compound & space group & theory & remark & formation energy referenced to the P4/mmm phases of Ga$_{2}$PN and Al$_{2}$PN [meV per atom] \\
\hline
Al3GaP2N2 & I4/mmm & hybrid DFT (HSE06) & doubtful: the cell and its end members may not have kept one structure & -4.803 \\